| formula | symmetry | system | theory | remark | result | observed |
|---|---|---|---|---|---|---|
| monoclinic As1 Bi2 S2 | C2/m, monoclinic | missing bismuth atom, site 4i at 0.27 0 0.83 | r2SCAN+rVV10 with HSE06 band edges | further charges may be stable | (3−/+) thermodynamic transition level above the valence band edge 0.40 eV; (3−/+) thermodynamic transition level below the conduction band edge 0.27 eV | - |
| monoclinic Ga7 N8 Sc1 | Cm, monoclinic | vanadium dopant on a scandium site | hybrid DFT (HSE06) | further charges may be stable | (+/2+) thermodynamic transition level above the valence band edge 1.33 eV; (+/2+) thermodynamic transition level below the conduction band edge 2.05 eV; (0/+) thermodynamic transition level above the valence band edge 2.05 eV; (0/+) thermodynamic transition level below the conduction band edge 1.33 eV | - |
| δ-gallium monoselenide | P6_3mc, hexagonal | (0001)-oriented surface, Se-terminated, with Ga beneath, from the bulk band edges | r2SCAN+rVV10 | - | E_vac − E_CBM 3.82 eV | GaSe (phase not stated): electron affinity = 3.35 eV |
| CdI2-type zirconium(IV) selenide | - | missing zirconium atom, in the growth that favours it most | r2SCAN+rVV10 with HSE06 band edges | - | energy of formation for net charge +2 with the electron chemical potential at the VBM 2.53 eV; energy of formation for net charge +1 with the electron chemical potential at the VBM 2.69 eV; energy of formation for net charge 0 with the electron chemical potential at the VBM 2.55 eV; energy of formation for net charge -1 with the electron chemical potential at the VBM 3.47 eV; energy of formation for net charge -2 with the electron chemical potential at the VBM 3.85 eV; energy of formation for net charge -3 with the electron chemical potential at the VBM 5.10 eV | - |
| monoclinic strontium orthogermanate | P2_1/c, monoclinic | arsenic dopant on a germanium site | r2SCAN with HSE06 band edges | - | free-to-bound emission linewidth at room temperature (hole capture in charge state -1) 0.82 eV | - |
| triclinic B6 Mn1 O18 Sr6 Y1 | P-1, triclinic | (3-10)-oriented surface, terminated by 2 O, with O beneath, from the bulk band edges | r2SCAN+U | - | E_vac − E_CBM 3.56 eV | - |
| rhombohedral In1 Sc1 Se2 | R3m, rhombohedral | nitrogen dopant on a selenium site, site 3a at 0 0 0.6, in the growth that favours it most | r2SCAN+rVV10 with HSE06 band edges | - | energy of formation for net charge 0 with the electron chemical potential at the VBM 0.89 eV; energy of formation for net charge -1 with the electron chemical potential at the VBM 0.89 eV | - |
| C16H14CaN2O4 | C2/c | (010) surface, ending in 2 H over 2 H and C2N2, from the bulk band edges | r2SCAN+rVV10 | - | E_vac − E_CBM 2.96 eV | - |
| cubic lithium tetrafluoroantimonate(III) | P2_13, cubic | (110)-oriented surface, SbF-terminated, with F beneath | DFT (r2SCAN) | - | Sb surface-atom displacement along the outward normal, referenced to the slab center -0.05 Å; F surface-atom displacement along the outward normal, referenced to the slab center 0.36 Å | - |
| tetragonal Al2 As1 Sb1 | I-42d, tetragonal | carbon dopant on an arsenic site, in the growth that favours it most | r2SCAN+rVV10 with HSE06 band edges | - | energy of formation for net charge 0 with the electron chemical potential at the VBM 1.91 eV; energy of formation for net charge -1 with the electron chemical potential at the VBM 1.95 eV | - |
| orthorhombic O3 Ru1 Y1 | Pnma, orthorhombic | (001)-oriented surface, terminated by 2 O, with O beneath | DFT (r2SCAN) | - | E_surf 1.68 J m⁻² | - |
| tetragonal dysprosium chromate(V) | I4_1/amd, tetragonal | (100)-oriented surface, O-terminated, with DyCrO2 beneath | DFT (r2SCAN) | - | tensile surface stress τ averaged over in-plane directions 1.4 N/m | - |
| CaNi2O3(O2) | Pmmn | - | DFT (r2SCAN) | - | cell volume per atom 12.8 Å³ per atom | - |
| orthorhombic Cs2 F6 K1 Ti1 | Immm, orthorhombic | (011)-oriented surface, terminated by half a layer of K, with Cs beneath, from the bulk band edges | r2SCAN+U | The ionisation energy lies outside the usual range, so it may be wrong | ionization potential (IP) 1.70 eV | - |
| orthorhombic In1 S3 Sb1 | Pnma, orthorhombic | indium-on-antimony antisite defect | hybrid DFT (HSE06) | - | (0/2+) thermodynamic transition level above the valence band edge 0.54 eV; (0/2+) thermodynamic transition level below the conduction band edge 1.61 eV; (−/0) thermodynamic transition level above the valence band edge 1.83 eV; (−/0) thermodynamic transition level below the conduction band edge 0.31 eV; (2−/−) thermodynamic transition level above the valence band edge 1.85 eV; (2−/−) thermodynamic transition level below the conduction band edge 0.30 eV | - |
| beta-RuP4 | P-1 | interstitial H | r2SCAN with HSE06 band edges | - | (−/+) thermodynamic transition level above the valence band edge 1.25 eV; (−/+) thermodynamic transition level below the conduction band edge 0.67 eV | - |